LiPb2InO6 [R3] by r²SCAN → field gradient Vzz (Li) 0.056 ×10²¹ V/m², field gradient's asymmetry (Li) 0.00, quadrupole coupling size (Li) 0.054 MHz, highest NQR line (Li) 0.027 MHz, field gradient Vzz (In) 4.78 ×10²¹ V/m², field gradient's asymmetry (In) 0.00
orthorhombic ordered Sr₀.₂₅Ca₀.₇₅ [Pmm2, orthorhombic] by r²SCAN → formation energy 0.0 eV per atom
orthorhombic K₂SeO₄ (potassium selenate) [Fddd, orthorhombic] by r²SCAN → energy above hull 14 meV/atom, cohesive energy 3.76 eV/atom, density 2.87 g/cm³ [measured: K2SeO4 (Pnma): density = 3.07 g/cm³ (298 K)]
tetragonal strontium lanthanum vanadium oxide (SrLa₃V₄O₁₆) [P-4m2, tetragonal] by r²SCAN → volume 15 Å³ per atom